Simulation summary

crystal & system & functional & distance from the I atom to its nearest neighbour, Al (charge +2) [Å] & displacement of the I atom from the lattice site (charge +2) [Å] & distance from the I atom to its nearest neighbour, Al (charge +1) [Å] & displacement of the I atom from the lattice site (charge +1) [Å] & distance from the I atom to its nearest neighbour, Al (charge 0) [Å] & displacement of the I atom from the lattice site (charge 0) [Å] \\
\hline
aluminium arsenide (AlAs) & I_{As} & DD-RSH-CAM & 2.81 & 0.02 & 2.77 & 0.14 & 2.77 & 0.13 \\